1. La,Ti-codoped polar orthorhombic (Pca2_1) HfO2 with La on 12.5% and Ti on 6.25% of the cation sites and compensating vacancies on 3.12% of the O sites, stress-free, one quasi-random Hf26La4Ti2O62 cell, uniform polarization reversal with the polar and spacer layers swapping roles: HSE06 on r2SCAN+rVV10 geometries (remark: not checked against measurements; the polar phase is strongly distorted; probably an upper bound; the band's highest image may be no saddle) switching barrier 27.3 meV per formula unit
2. Ge-substituted Pca2₁ ZrO2, 6.25% of cation sites, (111) film at +2% biaxial strain, one quasi-random Zr30Ge2O64 cell, lowest unconstrained path found for polarization reversal in 32 formula units: r2SCAN+rVV10 (remark: not checked against measurements; the polar phase is strongly distorted; the path passes a structure below both polar states) switching barrier 1.6 meV per formula unit
3. wurtzite-structure ZnO with 8.33% of its cation sites occupied by Mg, stress-free, one quasi-random Zn44Mg4O48 cell, uniform polarization reversal through the layered hexagonal structure: DFT-PBEsol (remark: not checked against measurements) switching barrier 105.7 meV per formula unit, energy of the reversed state relative to the start, with the dopants left in place 0.0 meV per formula unit
4. polar orthorhombic (Pca21) ZrO2 with Ca on 3.12% of the cation sites and compensating vacancies on 1.56% of the O sites, (111) film at 0% biaxial strain, one quasi-random Zr31CaO63 cell, uniform polarization reversal with the polar and spacer layers swapping roles: DFT-r2SCAN (remark: not checked against measurements) switching barrier 40.4 meV per formula unit, energy of the reversed state relative to the start, with the dopants left in place 17.8 meV per formula unit, spontaneous polarization (half the charge switched along c) 47.2 μC/cm²
5. Al-doped polar orthorhombic Hf0.5Zr0.5O2 (Pca2₁) with Al on 6.25% of cation sites and charge-compensating vacancies on 1.56% of O sites, (001) film at -2% biaxial strain, one quasi-random Hf15Zr15Al2O63 cell, uniform polarization reversal with the polar and spacer layers swapping roles: r2SCAN+rVV10 (remark: not checked against measurements) switching barrier 40.4 meV per formula unit, energy of the reversed state relative to the start, with the dopants left in place 31.3 meV per formula unit, spontaneous polarization (half the charge switched along c) 47.3 μC/cm²
6. wurtzite AlN co-doped with Hf on 4.17% of cation sites and C on 4.17% of anion sites, stress-free, one quasi-random Al46Hf2C2N46 cell, uniform polarization reversal through the layered hexagonal structure: r2SCAN+rVV10 (remark: not checked against measurements) switching barrier 205.2 meV per formula unit, energy of the reversed state relative to the start, with the dopants left in place 7.3 meV per formula unit, spontaneous polarization (half the charge switched along c) 129.7 μC/cm²
7. Pca2₁ ZrO2 with Y on 12.5% and Nb on 12.5% of the cation sites, stress-free, one quasi-random Zr24Y4Nb4O64 cell, lowest unconstrained path found for polarization reversal in 32 formula units: DFT-r2SCAN (remark: not checked against measurements) switching barrier 9.9 meV per formula unit
8. wurtzite AlN with B on 2.08% of the cation sites, stress-free, one quasi-random Al47BN48 cell, lowest unconstrained path found for polarization reversal in 48 formula units: DFT-PBEsol (remark: not checked against measurements) switching barrier 87.4 meV per formula unit
9. Al-doped polar orthorhombic HfO2 (Pca2₁) with Al on 6.25% of cation sites and charge-compensating vacancies on 1.56% of O sites, (001) film at -2% biaxial strain, one quasi-random Hf30Al2O63 cell, lowest unconstrained path found for polarization reversal in 32 formula units: HSE06 on r2SCAN+rVV10 geometries (remark: not checked against measurements; the path passes a structure below both polar states) switching barrier 38.8 meV per formula unit
10. Pca2₁ Hf0.5Zr0.5O2 with Ca on 6.25% and Nb on 12.5% of the cation sites, stress-free, one quasi-random Hf13Zr13Nb4Ca2O64 cell, uniform polarization reversal with oxygen crossing the cation planes, through Pbcm: DFT (LDA) (remark: not checked against measurements) switching barrier 133.5 meV per formula unit, energy of the reversed state relative to the start, with the dopants left in place 3.1 meV per formula unit, spontaneous polarization (half the charge switched along c) 66.8 μC/cm²
11. wurtzite-structure AlN with 33.3% of its cation sites occupied by Lu, (0001) film at -2% biaxial strain, one quasi-random Al32Lu16N48 cell, lowest unconstrained path found for polarization reversal in 48 formula units: DFT-r2SCAN (remark: not checked against measurements) switching barrier 45.7 meV per formula unit
12. wurtzite-structure Ga0.75Sc0.25N with 16.7% of its cation sites occupied by La, stress-free, one quasi-random Ga28Sc12La8N48 cell, lowest unconstrained path found for polarization reversal in 48 formula units: HSE06 on r2SCAN+rVV10 geometries (remark: not checked against measurements) switching barrier 30.5 meV per formula unit
13. Al0.75Sc0.25N (wurtzite), O content 12.5% of anion sites, compensating cation vacancies 4.17% of cation sites, stress-free, one quasi-random Al34Sc12N42O6 cell, uniform polarization reversal through the layered hexagonal structure: r2SCAN+rVV10 (remark: not checked against measurements) switching barrier 119.6 meV per formula unit, energy of the reversed state relative to the start, with the dopants left in place 23.9 meV per formula unit
14. Pca2₁ Hf0.5Zr0.5O2 with Y on 3.12% and Ta on 3.12% of the cation sites, stress-free, one quasi-random Hf15Zr15YTaO64 cell, lowest unconstrained path found for polarization reversal in 32 formula units: DFT-PBEsol (remark: not checked against measurements) switching barrier 49.3 meV per formula unit
15. Ca-doped polar orthorhombic Hf0.5Zr0.5O2 (Pca2₁) with Ca on 3.12% of cation sites and charge-compensating vacancies on 1.56% of O sites, (001) film at -1% biaxial strain, one quasi-random Zr16Hf15CaO63 cell, lowest unconstrained path found for polarization reversal in 32 formula units: HSE06 on r2SCAN+rVV10 geometries (remark: not checked against measurements) switching barrier 34.3 meV per formula unit
16. wurtzite-structure GaN with 4.17% of its cation sites occupied by Er, stress-free, one quasi-random Ga46Er2N48 cell, lowest unconstrained path found for polarization reversal in 48 formula units: r2SCAN+rVV10 (remark: not checked against measurements) switching barrier 113.3 meV per formula unit